According to an optimally tuned hybrid (PBE-based, with a spin-orbit correction), Fr2PoO3 [P21/c] has a calculated excess of the least direct gap over the band gap, by the optimally tuned hybrid of 0.00 eV.

At the DFT (r2SCAN) level, Pb2Rb2Si4O11 [C2] shows a density of 4.40 g/cm³, an energy above competing phases of 19 meV/atom and a cohesive energy of 5.53 eV/atom.

At the DFT (r2SCAN) level, MgCs6C48 [P6/mmm] shows a volume of 14.0 Å³ per atom.

At the DFT (PBEsol) level, Be2Ni4H [P4/mmm] shows a volume of 8.2 Å³ per atom.

According to PBEsol, at 300 K with vibrations, Ru2ThSiC [Cmcm] has a volume at 300 K with vibrations by PBEsol of 15.58 Å³ per atom.

According to DFT (r2SCAN), WNb [Cmmm] has a formation energy of -0.05 eV per atom.

According to r2SCAN+rVV10, antiperovskite Sr3SbN [Pm-3m] has a free path beyond which half of the heat is carried at 300 K by the Boltzmann equation in r2SCAN of 4.7 nm, a mean lattice thermal conductivity with one isotope of each element at 300 K by the Boltzmann equation in r2SCAN of 2.76 W/(m K), a share of the heat-carrying phonons' scattering that is by four-phonon collisions at 300 K by the Boltzmann equation in r2SCAN of 15 % and a lattice thermal conductivity in its best direction at 300 K by the Boltzmann equation in r2SCAN of 2.75 W/(m K).

According to r2SCAN+rVV10, CsBH4 [P42/nmc] has a volume of 15.8 Å³ per atom.

At the strained cells' levels (r2SCAN, without spin-orbit coupling) level, CuSr2LiN2 [C2/m] (temperature: 300, bands: hse06, carriers: holes, doping: 19) shows a holes' deformation potential of 1.0 eV.

At the r2SCAN+rVV10 with independent particles and r2SCAN+rVV10's gap, where absorption reaches 1 per μm level, KNb2ReSe6 [P-6] shows a photon energy at which absorption reaches 1 per μm of 1.16 eV.

At the r2SCAN+rVV10 level, Y2PBr2 [P-3m1] shows a volume of 27.0 Å³ per atom.

At the r2SCAN+rVV10 level, Cd2Au3Nb2 [I4/mmm] shows a spin polarisation of the current, negative for the minority spin of 0.0 %, a root-mean-square Fermi velocity of 5.64 10⁵ m/s, a lowest plasma frequency of any direction of 4.65 eV, a resistivity times mean free path of 10.1 10⁻¹⁶ Ω m², a resistivity times mean free path, along the best axis of 8.6 10⁻¹⁶ Ω m² and a resistivity times mean free path, along the worst axis of 15.9 10⁻¹⁶ Ω m².

At the DFT (r2SCAN) level, Sr2K4Sb2O [I4/mmm] shows a formation energy of -1.19 eV per atom.

At the r2SCAN, averaged at 300 K level, TcSeS [F-43m] shows a mean hole mass of 0.53 mₑ.

At the hybrid DFT (HSE06) level, Ga2BAs3O12 [I-4] shows a calculated band gap of 5.85 eV.

According to r2SCAN+rVV10, zinc squarate (ZnC4O4) [I-4] has a formation energy of -0.74 eV per atom.